Simulation summary

TbCu2In (space group Fm-3m), temperature: 300 by PET-OMat, anharmonic (SCPH), static frequency at 300 K, on a structure that the potential relaxed and DFT didn't -> static ω(Γ) of the lowest optical branch at T = 300 K (SCPH, MLIP) 100 1/cm
FeCo2Ge4 (space group C2/m) by HSE06 -> calculated minimum direct band gap 1.06 eV
La2NdCuAl2O9 (space group P-3c1) by r²SCAN -> heat of formation -3.12 eV per atom
NaCu2O4 (space group I41/a) by r2SCAN+U+rVV10 -> magnetization M 0.14 μ_B/atom
CrSiTeO8 (space group C2221) by r2SCAN+rVV10 -> magnetization M 0.00 μ_B/atom
GeSi3 (space group I-42d) by r2SCAN+rVV10 -> shear elastic modulus 66 GPa, Young modulus 160 GPa
Mo2FeB2 (space group P4/mbm), (201) surface by r²SCAN -> adsorption energy E_ads of O at the r2SCAN level -1.27 eV, adsorption energy E_ads of C at the r2SCAN level 1.66 eV, r2SCAN-calculated ΔΔE_ads(C − O) 2.93 eV
CuIn2PS2 (space group I-4m2) by r²SCAN -> heat of formation -0.54 eV per atom